DFT results

Vac_Zn^{0} (site 3 of 6) in monoclinic Zn6S3SeTe2 (space group Cm) (24-atom simulation cell, with respect to the elemental phases) was studied in HSE (remark: doubtful: it includes the strain energy of another functional's geometry), where its E_form equals 3.84 eV.